r²SCAN run on orthorhombic HfTi2Nb4P (Cmcm), spin-unpolarized finished: ρ_calc = 8.09 g/cc, cohesive energy of the solid = 6.05 eV per atom, total DOS at the Fermi energy = 0.981 per eV per atom
r²SCAN+U run on triclinic Co2F7 (P-1) finished: ρ_calc = 3.75 g/cc, E_compound − E_competing phases = 34 meV atom⁻¹